1. ZrOSe in No. 198: r2SCAN theoretical VBM–CBM gap 2.4 eV
2. rock-salt ScS in Fm-3m, (110) surface, 7.3 Å film: r2SCAN work function Φ 3.0 eV